PBEsol gives HfZr3Mo2N6 (space group P-3m1) (+1% biaxial strain in the (11-20) plane) a strain perpendicular to the (11-20) plane of -0.720 %.
PBEsol gives Fe2Rh3In (space group No. 164) (under biaxial strain of -1% in the (11-20) plane) a strain perpendicular to the (11-20) plane of 0.941 %.
PBEsol gives Mn3Ir (space group P63/mmc) (+0.8% biaxial strain in the (11-20) plane) a strain perpendicular to the (11-20) plane of -0.586 %.
PBEsol predicts that ordered NiGe0.25Si0.75 (space group No. 146) (under biaxial strain of -0.5% in the (11-20) plane) has a strain perpendicular to the (11-20) plane of 0.537 %.
PBEsol gives Sc2In (space group No. 194) (under biaxial strain of -0.5% in the (11-20) plane) a strain perpendicular to the (11-20) plane of 0.353 %.
PBE gives TaSi2C3 (space group P3m1) (+1% biaxial strain in the (11-20) plane) a strain perpendicular to the (11-20) plane of -0.448 %.
PBE gives ordered In0.25Al0.75P (space group No. 156) (under biaxial strain of +1% in the (11-20) plane) a strain perpendicular to the (11-20) plane of -0.635 %.
PBEsol predicts that YSc4In2N7 (space group No. 160) (under biaxial strain of -1% in the (11-20) plane) has a strain perpendicular to the (11-20) plane of 0.573 %.